DFT results

a 2-atom Ta cluster on monolayer WS2, unreacted with the surface | r2SCAN+rVV10 (remark: this method missed its lab check; a much lower form may have been missed; rests on an intact structure that is metastable against reacting with the surface; the heaped form may be barely stable, or a saddle) | energy of the heaped or upright form less the flat-lying form 1.36 eV
gas-phase dissociative electron attachment e⁻ + RhMe(CO)2 → Rh(CO)2⁻ + CH3 | PBE0-D3(BJ)//ωB97X-D3(BJ) (remark: not checked against measurements) | thermochemical threshold Eth(0 K) 0.20 eV
the gas-phase reaction AlH2(EtCp) → AlH2(cyclo[C(CH2)CHCHCHCH]) + CH3 | a collision-limit estimate on PBE0-D3(BJ) with Lindemann falloff (remark: not checked against measurements) | log10 of the upper limit to the rate constant in s⁻¹ at 300 °C in 100 Pa of N2 -9.7
Si(100) 2×1 with both atoms of every dimer bearing one H, etch step (*Si)2(*SiH)GeF + HF(g) → (*Si)2GeF2 + *SiH2 (HF breaking the Ge-Si dimer bond; Ge in place of the reacting Si atom), 1.18 nm² cell | HSE06-D3(BJ)//r2SCAN+rVV10 (remark: not checked against measurements) | reactant adsorption energy before reaction (negative means binding) -0.41 eV | reaction energy with the separated reactants as the zero of energy -0.52 eV
the reaction Ru(acac)2(CO)2* → Ru(acac)2(CO)* + CO* on Al-terminated RuAl(100), acac: acetylacetonate | optB88-vdW//rev-vdW-DF2 (remark: the same calculation in rev-vdW-DF2 missed its lab check; the barrier may be far too high, as the path may not begin at the reactant's lowest pose) | activation energy (Ea) relative to the adsorbed reactant state 1.83 eV | apparent activation barrier, referenced to the gas-phase reactant -2.44 eV
bare Ir(111), Cl atom (bonded to 3 Ir of the surface) of reacted SiCl2 (split into ClSi (on Ir) and Cl (on Ir)), coverage 0.98 per nm² | PBEsol ΔSCF on r2SCAN+rVV10 geometries (remark: its lab check passed, but had no case like this; other products may be lower) | chlorine 2p3/2 electron binding energy below the Fermi level after calibration against a single experimental peak 198.86 eV
hafnon (hafnium orthosilicate), Si-site vacancy, charge +1, spin 3/2, about Cs symmetry, nucleus: Si with 4 O at 1.63 Å, 3.69 Å from the atom with the most spin | DD-PBE0 on HSE06 geometries (remark: this charge is never the stable one; a lower, rearranged state exists; the state is in doubt; the ground state is unsure) | integrated spin magnetization in the atom's Voronoi volume 0.009 electrons
ScNi2Si2 (I4/mmm), r2SCAN structure | r2SCAN + Boltzmann transport with a constant mean free path (remark: not checked against measurements) | transverse orbital magnetoresistance Δρ/ρ at Bλ = 100 T nm (averaged over three axes) 0.74 % | transverse orbital magnetoresistance Δρ/ρ at Bλ = 1000 T nm (averaged over three axes) 25 % | longitudinal Lorentz-force magnetoresistance Δρ/ρ0 (three-axis mean, B × mean free path = 100 T nm) 0.38 % | longitudinal Lorentz-force magnetoresistance Δρ/ρ0 (three-axis mean, B × mean free path = 1000 T nm) 12 %
non-crystalline In–Ga–Zn oxide with [In]:[Ga]:[Zn] = 3:1:1, Ga atom (bonded to 4 O; 3.14 Å from the defect) at interstitial H (charge -1; as H on metal; nearest metals In at 1.8 Å, Ga at 1.8 Å, In at 3.1 Å, Ga at 3.1 Å and In at 3.4 Å) | HSE06 on r2SCAN geometries (remark: such values missed their lab check; a learned potential made the glass; usually not the lowest form at this charge; the sign means little, as η is near 1) | ⁷¹Ga quadrupole coupling constant (C_Q) -9.1 MHz
rutile TiO2 supercell (8 formula units) with 4 Ge substituting for Ti, one quasi-random cell, stress-free, space group Cm | DFT (PBEsol) (remark: not checked against measurements) | lowest optical phonon frequency at q = 0 (24-atom cell, no non-analytic correction) 91 cm⁻¹ | highest optic-mode wavenumber at the Brillouin-zone centre (cell of 24 atoms, LO–TO splitting omitted) 808 cm⁻¹
4H-SiC (P63mc), interstitial B, net spin 0 μB at charge +3 and 1 μB at charge +2, in a metastable form at charge +2 | r2SCAN meta-GGA (remark: one vibration describes it poorly; from an extrapolated curve; such values missed their lab check) | Huang–Rhys factor for lattice relaxation after the charge-state change +3 → +2, evaluated in charge state +2 26
monoclinic ZrO2 (P21/c), Os on Zr's site, net spin 3 μB at charge +1 and 2 μB at charge 0 | HISS (remark: such barriers missed their lab check, and real ones can be far lower) | Marcus barrier for electron capture in charge state +1 1.14 eV
gaseous In(hfac), name: (hexafluoroacetylacetonato)indium | ωB97M-V//ωB97X-D3(BJ) | C 2p contribution to the orbital occupied by the extra electron at the optimized anion geometry 61 % | O 2p contribution to the orbital occupied by the extra electron at the optimized anion geometry 29 % | F 2p contribution to the orbital occupied by the extra electron at the optimized anion geometry 5 % | weight of the relaxed anion's excess-electron orbital outside the span of the occupied free-atom shells 4 % | root-mean-square (RMS) radius of the orbital occupied by the extra electron in the geometry-optimized anion 2.0 angstrom
ScRhSi (Pnma), r2SCAN structure, axes b < a < c | HSE06 hybrid DFT | areal ballistic conductance for transport normal to the (111) plane 0.249 ×10¹⁵ S/m²
InAs (indium(III) arsenide) (P6_3mc), (11-20) prismatic stacking fault, with a shift of 1/2[1-101] | LDA on r2SCAN geometries (remark: not checked against measurements) | planar fault energy 345 mJ/m²
reaction HBr* → Br* + H* on Mo/N-terminated β-Mo2N(001) | rev-vdW-DF2 (remark: this method missed its lab check; the saddle is mainly another motion than the bond's breaking) | activation energy (Ea) relative to the adsorbed reactant state 0.03 eV | apparent activation barrier, referenced to the gas-phase reactant -0.53 eV
O vacancy with added 2 H near the interface of amorphous Al2O3 on β-Ga2O3(-201), 1.1 Å into the β-Ga2O3 from interface 1 | HSE06 hybrid DFT (remark: one site in one model; the passivant doesn't stay bonded at the defect; includes a wider rearrangement of the stack; not checked against measurements) | passivation reaction energy (negative if exothermic) exchanging atoms with H2 molecules (Fermi level at mid-gap of β-Ga2O3) -2.25 eV
a-InGaZnO4 (cooling rate 270 K/ps), H atom (of a hydroxyl; nearest O at 0.967 and 2.60 Å; its O has Ga at 1.86 Å (which has 4 O), In at 2.20 Å (5 O)) at interstitial H (charge -1; as a hydroxyl; nearest metals Ga at 2.5 Å, In at 2.7 Å, Zn at 3.0 Å, In at 3.4 Å and In at 3.5 Å) | r2SCAN meta-GGA (remark: such values missed their lab check, which had only other elements; a learned potential made the glass; it may ionize in a larger cell; metals trap two of the electrons, and in HSE06 such forms are almost never as stable as charge +1) | C_Q(²H) 0.297 MHz | electric field gradient asymmetry parameter 0.07
Ir_5/NiAl(110) (clean surface), lowest heaped or upright form | r2SCAN+rVV10 | minimum intra-cluster Ir-Ir bond length 2.51 angstrom | shortest bond length to surface Al 2.37 angstrom | μ_spin(cluster), Hirshfeld 2.3 Bohr magnetons | cluster adhesion energy referenced to the unrelaxed gas-phase cluster in its supported shape (positive means bound) 13.11 eV
gaseous Rh(iPr-amd)(CO)2, name: dicarbonyl(N,N'-diisopropylacetamidinato)rhodium | binary-encounter-Bethe (BEB) theory on Hartree-Fock orbitals with an ωB97M-V threshold (remark: not checked against measurements; Hartree-Fock's electronic state may differ from DFT's) | Maxwellian electron-impact ionization rate coefficient at Te = 2 eV 9e-16 m³/s | Maxwellian electron-impact ionization rate coefficient at Te = 3 eV 6.2e-15 m³/s | Maxwellian electron-impact ionization rate coefficient at Te = 5 eV 3.9e-14 m³/s | Maxwellian electron-impact ionization rate coefficient at Te = 10 eV 2.1e-13 m³/s
Ta3B2 (P4/mbm) | DFT (PBEsol) (remark: not checked against measurements) | electron-phonon coupling constant λ 0.196 | λtr (∥ a) 0.200 | c-axis transport electron–phonon coupling constant 0.192 | logarithmic mean phonon energy, ω_log 26.5 meV
F/NH-terminated β-Si3N4(0001) (6.0 F/nm², 6.0 NH/nm²), 1.50 nm² cell | HSE06//r2SCAN+rVV10 | valence band maximum of the slab's upper half relative to vacuum -6.92 eV | lowest unoccupied eigenvalue of the upper half of the slab, aligned to the vacuum level -0.90 eV
Ge(100)-(2×1), with one H on each dimer atom, gain peak (mostly the antisymmetric deformation of CH3 bonded to N) in the infrared difference spectrum (after less before, reacting groups only, field normal to the surface, 20 cm-1 line width) of the step Ge-H* + Hf(NEtMe)4 → Ge-Hf(NEtMe)3* + HNEtMe, 1.3 nm² cell | r2SCAN+rVV10 (remark: not checked against measurements; this method's intensities are noisy on Si and Ge, and weak ones by twofold or more; the product may have lower forms) | per-cell gain in infrared absorption intensity, given as that of one equally tall line 8.0 km/mol
an adatom of P on free-standing monolayer 2H-MoTe2 | HSE06 hybrid DFT (remark: such values missed their lab check) | (1-/0) charge transition level above the VBM 1.34 eV | (1-/0) charge transition level below the CBM 0.23 eV | charge-state transition energy E(0/-1) on the absolute vacuum scale -3.88 eV